Calculated properties

Compound  Space group  System  Functional  σ_abs at the first O K-edge XAS peak (BSE) [Mb]
AgNO3 (silver nitrate)  R3c, No. 161  -  the Bethe-Salpeter equation for an X-ray absorption spectrum (on r²SCAN's bands)  2.34
TeO2 (tellurium dioxide)  P212121, No. 19  -  the Bethe-Salpeter equation for an X-ray absorption spectrum (on r²SCAN's bands)  2.63
NOF3 (trifluoramine oxide)  R3m, No. 160  -  the Bethe-Salpeter equation for an X-ray absorption spectrum (on r²SCAN's bands)  5.27
Bi2Hg3O6  R-3c  element: O  the Bethe-Salpeter equation for an X-ray absorption spectrum (on r²SCAN's bands)  1.99